First-principles data

rSCAN run on tetragonal Zn3Hf5 (#123) (remark: doubtful: it includes the strain energy of another functional's geometry) finished: E_f = -0.21 eV/atom
r²SCAN run on orthorhombic AgNiRhRu (#35) (remark: doubtful: it includes the strain energy of another functional's geometry) finished: E_f = 0.40 eV/atom
HSE run on orthorhombic InMgH5 (#71) finished: E_f = 0.16 eV/atom
r2SCAN+rVV10 run on hexagonal GaNbZrC (#187), 0% unlike-species pairs, P-6m2 ordering finished: E_f = -0.74 eV/atom